Computed values

4H-SiC in P63mc, Ru on Si's site, 4H polytype, hexagonal (h) Si site, charge +1, 1 unpaired electron / DFT-HSE06 (remark: rough, as its electronic state depends on the k-points; the force constants are rough) / force constant k of the Ru–C stretch (3 nearest C atoms): 12.1 eV/Å² / Ru–C stretching force constant for the 4th nearest C atom: 12.1 eV/Å²